Calculated properties

NiFe [C2/m, #12]; r2SCAN; unscreened Drude plasma energy 6.73 eV; minimum Drude plasma frequency over polarization directions 5.79 eV; energy of the lowest plasmon mode 11.72 eV; negative of the ratio of the real to the imaginary part of the permittivity at 633 nm 0.34; absorptance averaged over the solar spectrum in the opaque limit 33 %; luminous transmittance of a 10 nm thick film 20 %
Ir4Ca3Si4 [I-43m, #217]; r2SCAN; unscreened Drude plasma energy 2.25 eV; energy of the lowest plasmon mode 17.47 eV; negative of the ratio of the real to the imaginary part of the permittivity at 633 nm 0.09; absorptance averaged over the solar spectrum in the opaque limit 51 %; luminous transmittance of a 10 nm thick film 45 %; mean ε2 over 800–2500 nm (interband only, no Drude term) 33
Sr2FeSnO6 [P4/mmm]; r2SCAN+U; unscreened Drude plasma energy 2.39 eV; minimum Drude plasma frequency over polarization directions 2.14 eV; energy of the lowest plasmon mode 1.23 eV; interband threshold energy Eib 0.92 eV; spectral width of the transmission window above the plasmon 0.37 eV; absorptance averaged over the solar spectrum in the opaque limit 79 %
LaAuZn11 [C2/m]; r2SCAN; unscreened Drude plasma energy 5.25 eV; minimum Drude plasma frequency over polarization directions 4.34 eV; energy of the lowest plasmon mode 12.17 eV; negative of the ratio of the real to the imaginary part of the permittivity at 633 nm 0.36; absorptance averaged over the solar spectrum in the opaque limit 29 %; luminous transmittance of a 10 nm thick film 14 %